HP-Bi2O3 ((10-10) plane strained biaxially by +1.6%) was studied in r2SCAN+rVV10+SOC, where its total energy per atom referenced to zero strain equals 2.624 meV per atom and its mean in-plane stress σ∥ (positive = tensile) equals 1.599 GPa. Within DFT (PBEsol), Sc3In3GaN7 [R3m, no. 160] ((0001) plane strained biaxially by +0.5%) is found to have a total energy per atom referenced to zero strain of 0.798 meV per atom and a mean in-plane stress σ∥ (positive = tensile) of 2.205 GPa.